Simulation summary

formula; functional; remark; result
I41md TaP(103) on Pnma NiGe(101); r2SCAN+rVV10; -; "work of separation (WoS) 3.04 J m⁻²; shortest film–substrate distance 2.17 Å; work function difference (TaP minus NiGe) 0.26 eV"
trigonal TiSe₂(0001)/rosiaite-type PbSb₂O₆(112̄0) interface; r2SCAN+rVV10; this method failed a lab check: work of separation; work of separation (WoS) 0.29 J m⁻²
LiCl(110)/Rh(001) interface; r2SCAN+rVV10; this method failed a lab check: a work of adhesion's change between two substrates; "interfacial cleavage energy 0.84 J m⁻²; adhesion work (no more than twice the surface energy of the metal) 0.84 J m⁻²; contact angle 137 degrees"
TiAl(101) on SiC(110) (zinc blende structure); r2SCAN+rVV10; this method failed its lab check; "interfacial cleavage energy 3.32 J m⁻²; adhesion work (no more than twice the surface energy of the metal) 3.32 J m⁻²; contact angle 51 degrees"
TaC(001)/Bi(0001) interface; r2SCAN+rVV10; -; "interfacial cleavage energy 0.71 J m⁻²; adhesion work (no more than twice the surface energy of the metal) 0.62 J m⁻²; contact angle 0 degrees; equilibrium interface separation deq 2.91 Å"
ferroelectric orthorhombic HfO₂(110)/cubic ZrO₂(110) interface; r2SCAN+rVV10; -; "work of separation (WoS) 3.76 J m⁻²; shortest film–substrate distance 2.12 Å; potential step due to the interface dipole 0.42 eV"
c-BN(110)/orthorhombic Sr₂PdO₃(001) interface; r2SCAN+rVV10; -; "work of separation (WoS) 1.16 J m⁻²; shortest film–substrate distance 1.50 Å; potential step due to the interface dipole 4.15 eV"
CaF₂(110)/La(111) interface; r2SCAN+rVV10; this method failed a lab check: a work of adhesion's change between two substrates; "interfacial cleavage energy 0.75 J m⁻²; adhesion work (no more than twice the surface energy of the metal) 0.75 J m⁻²; contact angle 97 degrees"
cubic BaNbO₃(100)/B2 ErMg(100) interface; r2SCAN+rVV10; -; "work of separation (WoS) 2.56 J m⁻²; shortest film–substrate distance 2.22 Å; work function difference (BaNbO₃ minus ErMg) -0.43 eV"
hexagonal Ta₂AlC(0001)/SiC(111)B (F4̄3m) interface; r2SCAN+rVV10; this method failed a lab check: work of separation; work of separation (WoS) 5.60 J m⁻²
hexagonal VB₂(101̄2)/chalcopyrite CuInTe₂(110) interface; r2SCAN+rVV10; this method failed a lab check: work of separation; work of separation (WoS) 2.16 J m⁻²
bcc Li(110)/rhombohedral MgAl₂Se₄(0001) interface; r2SCAN+rVV10; this method failed a lab check: work of separation; work of separation (WoS) 0.28 J m⁻²
tetragonal HfO₂(001)/cubic TiNiSn(100) interface; r2SCAN+rVV10; -; "work of separation (WoS) 1.59 J m⁻²; shortest film–substrate distance 1.92 Å; potential step due to the interface dipole 0.10 eV"
hexagonal WC(101̄0)/tetragonal MnAl(101) interface; r2SCAN+rVV10; -; "work of separation (WoS) 4.36 J m⁻²; shortest film–substrate distance 1.89 Å; work function difference (WC minus MnAl) 0.71 eV"
P6/mmm HfB2(10-11) on P42/nmc HfO2(100); r2SCAN+rVV10; this method failed a lab check: work of separation; work of separation (WoS) 2.00 J m⁻²
Pd₂Si(0001)/Ir(111) interface; r2SCAN+rVV10; -; "interfacial cleavage energy 3.65 J m⁻²; adhesion work (no more than twice the surface energy of the metal) 3.65 J m⁻²; contact angle 75 degrees; equilibrium interface separation deq 1.71 Å"